PBEsol run on orthorhombic SrBaAl2 in Amm2, no. 38 finished: lowest zone-centre optic mode frequency (negative when imaginary) = 76.63 cm-1, electron-phonon coupling parameter = 0.628, electronic MFP λ_e (T = 300 K) = 2.209 nm